| Formula | Case | Method | E_vac − EF [eV] |
|---|---|---|---|
| TiCo | (110)-oriented slab, ≈12 Å thick, Ti → Ga substitution at the outermost Ti sites | DFT (PBEsol) | 4.87 |